Calculated properties

* MgZn5S5Se in P3m1, #156: PET-MAD-S 1.6 (machine-learned potential) mean atomic volume 21 Å^3/atom
* TaRu2In in Fm-3m: PBEsol mean atomic volume 16 Å^3/atom